Compound & Symmetry & System & Theory & Result \\
\hline
LaZn2 & P6/mmm & under an applied pressure of 3 GPa & DFT (PBE) & DOS within ~0.2 eV of E_F 0.729 states/eV per atom; average band velocity magnitude at E_F 4.477 10⁵ m/s \\
ordered ZrS1.5Te0.5 & P3m1 & under biaxial strain of -1.5% in the (0001) plane & PBE+rVV10L & DOS within ~0.2 eV of E_F 0.535 states/eV per atom \\
LiTiIr2 & Fm-3m & - & DFT (PBE) & DOS within ~0.2 eV of E_F 0.535 states/eV per atom; average band velocity magnitude at E_F 5.856 10⁵ m/s \\
Ti3NbSi2Ge2 & Pmmm & - & DFT (PBEsol) & DOS within ~0.2 eV of E_F 0.609 states/eV per atom \\
CaCu5-type YCu5 & - & - & DFT (LDA) & DOS within ~0.2 eV of E_F 0.523 states/eV per atom \\
calcite-type VBO3 & R-3c & no spin & vdW-DF-C09 & DOS within ~0.2 eV of E_F 1.324 states/eV per atom; ΔE with respect to the FM-initialized state 725.4 meV per V atom \\
CoPdGe & P3m1 & - & DFT (r2SCAN) & DOS within ~0.2 eV of E_F 0.636 states/eV per atom; average band velocity magnitude at E_F 3.777 10⁵ m/s; spin polarization P close to the Fermi level -32.29 %; largest atomic spin magnetic moment 1.518 Bohr magnetons \\
AgCd & Pm-3m & - & DFT (PBEsol) & DOS within ~0.2 eV of E_F 0.246 states/eV per atom; average band velocity magnitude at E_F 15.60 10⁵ m/s; G_H 19.91 GPa; isotropic Young's modulus in the Voigt–Reuss–Hill (VRH) scheme 55.93 GPa; elastic tensor component C11 99.96 GPa; elastic tensor component C12 96.43 GPa \\
Hf4PtMg & C2/m & - & DFT (PBEsol) & DOS within ~0.2 eV of E_F 0.648 states/eV per atom \\
HfNbC2 & P4/mmm & - & DFT (PBE) & DOS within ~0.2 eV of E_F 0.304 states/eV per atom; average band velocity magnitude at E_F 6.936 10⁵ m/s; G_H 202.3 GPa; isotropic Young's modulus in the Voigt–Reuss–Hill (VRH) scheme 486.0 GPa; elastic tensor component C11 524.9 GPa; elastic tensor component C12 171.8 GPa \\
TiHf2C2N & I4mm & - & DFT (PBEsol) & DOS within ~0.2 eV of E_F 0.226 states/eV per atom \\
CuIn2Sn2 & C2/c & - & DFT (PBEsol) & DOS within ~0.2 eV of E_F 0.401 states/eV per atom \\
IrNi3GeSi3 & Pm & - & DFT (PBE) & DOS within ~0.2 eV of E_F 0.290 states/eV per atom \\
AuCuSn2 & Imm2 & -0.5% strain applied along the [010] axis & DFT (PBEsol) & DOS within ~0.2 eV of E_F 0.309 states/eV per atom; energy difference ΔE with respect to the unstrained lattice 0.251 meV atom⁻¹; axial stress under uniaxial loading (tensile positive) -0.692 GPa \\
LaPdCu4 & R3m & - & RPBE & DOS within ~0.2 eV of E_F 0.505 states/eV per atom \\
Co2CSe & Pmn21 & - & RPBE & DOS within ~0.2 eV of E_F 0.696 states/eV per atom \\